{"compound": "Pd2CuAl", "space_group": "#123", "method": "r2SCAN", "magnetic moment [μB/atom]": 0.00}
{"compound": "BaPb(CO3)2", "space_group": "Pm", "method": "r²SCAN+rVV10", "magnetic moment [μB/atom]": 0.00}